At the rev-vdW-DF2 level, Zr(NEtMe)4 adsorbed on W(110), with half a layer of O in threefold hollows (2×1) (adsorbed as the whole molecule, 0.59 per square nanometre) (remark: not checked against measurements; at best metastable, as a reacted form is lower in r2SCAN+rVV10) shows an Ead (negative values indicate attraction to the surface) of -2.19 eV. According to r2SCAN+rVV10//rev-vdW-DF2, Mo(CH2CHCH2)4 adsorbed on the Mo(110) surface precovered with 9.1 × 10^14 O atoms/cm² (supercell area of 1.75 nm²) (remark: the same calculation in rev-vdW-DF2 missed its lab check on clean surfaces) has an adsorption energy, with more negative values meaning stronger binding of -1.75 eV. According to optB88-vdW//rev-vdW-DF2, Rh(EtCp)(cod) adsorbed on Rh(111) precovered with 5.7 CO per nm² (1.57 nm² cell, cod: 1,5-cyclooctadiene) (remark: the same calculation in rev-vdW-DF2 missed its lab check on clean surfaces) has an adsorption energy, with more negative values meaning stronger binding of -2.73 eV and a change in adsorbate binding energy from the clean surface (positive = weakened, negative = strengthened) of -1.11 eV. At the rev-vdW-DF2 level, CH3 on Si-terminated NbSi2(10-12) with 6.5 Br atoms per nm² preadsorbed (supercell area of 1.53 nm²) (remark: this method missed its lab check on clean surfaces; the surface itself rearranges) shows an adsorption energy, with more negative values meaning stronger binding of -2.07 eV and a change in adsorbate binding energy from the clean surface (positive = weakened, negative = strengthened) of 0.49 eV.